First-principles data

[DFT-HSE06] m-HfO2, C on the O site (C_O), O site in a shell of 3 Hf, mean radius 2.08 Å, charge states +6 and +5 with net moments of 0 μB and 1 μB respectively (remark: it has rearranged away from the named sites; one charge is never the lowest (negative U); an unsure charge correction; such values missed their lab check): luminescence band width at 0 K for capture of an electron by the defect with charge +6 = 0.46 eV